When SrGaGeH in #156 is calculated with HSE06, the calculated direct band gap is 1.24 eV, the ρ_calc is 4.98 g/cc and the energy relative to competing phases is -53 meV atom⁻¹.
We ran r²SCAN+U on Mn4NCl5 in #157 and found that its E_f is -1.3 eV atom⁻¹.
We ran r²SCAN on Be8SiAs4 in #119 and found that its mean atomic volume is 14 A^3/atom.
We ran r²SCAN on Nb7Si2O11 in #164 and found that its magnetic moment per atom is 0.0 Bohr magnetons per atom.